Simulation summary

rev-vdW-DF2 with spin-orbit coupling gives the In2S3/In2S3 bilayer with α-In2Se3-type layers, sixfold sides facing each other and stacking sequence AbBcA BaCcB (under a vertical pressure of 1 GPa, sites lettered from the bottom, anions in capitals) (remark: not checked against measurements; a layer's own planes slip at some shifts, so it may keep its form only by symmetry) a valence band maximum relative to the vacuum above (at 0.41 of the way from Γ to K) of -5.524 eV, a share of the valence band maximum on layer 1 from the bottom of 50 %, a share of the valence band maximum on layer 2 from the bottom of 50 %, a conduction band minimum relative to the vacuum above (at Γ) of -4.734 eV, a share of the conduction band minimum on layer 1 from the bottom of 50 % and a share of the conduction band minimum on layer 2 from the bottom of 50 %. optB88-vdW//rev-vdW-DF2 predicts that RuF5 on CO-precovered Ru(0001) (7.9 CO/nm²) (1.02 nm² cell) (remark: the same calculation in rev-vdW-DF2 missed its lab check on clean surfaces) has an adsorption energy (negative if bound) of -3.53 eV and a change in adsorption energy from the clean surface (positive if weaker) of 0.98 eV. DFT-HSE06 gives the Ti_i defect in MgZn7Se8 in F-43m, cubic (an ordered alloy) (remark: a lower state may be missing; this method missed its lab check on levels) an emission width at 300 K (hole capture at charge +1) of 0.28 eV. r2SCAN molecular dynamics gives one impact of a neutral 15 eV Ar atom on bare p(2×2)-reconstructed Si0.5Ge0.5(100) surface with buckled dimers (incident along the normal, aimed at a point 0.1 Å from the highest atom, which is Ge, on a line that passes 0.09 Å from Ge at the top and 1.84 Å from Ge 1.7 Å below the top, slab at 0 K, depths below the host's highest atom, negative above it) (remark: one trajectory, not a mean) a distance from the projectile to its nearest atom (at 1.3 fs) of 3.89 Å, a distance from the projectile to its nearest atom (at 8.9 fs) of 3.24 Å, a distance from the projectile to its nearest atom (at 16.7 fs) of 2.60 Å, a distance from the projectile to its nearest atom (at 24.8 fs) of 1.98 Å, a distance from the projectile to its nearest atom (at 32.9 fs) of 1.64 Å and a distance from the projectile to its nearest atom (at 46.9 fs) of 2.30 Å.